Computed values

We ran r2SCAN on the (010) surface of Sr3Hf2O7 [Ccce] (ending in O over Sr) and found that its average surface stress (f_xx + f_yy)/2 (positive in tension) is 2.0 N/m.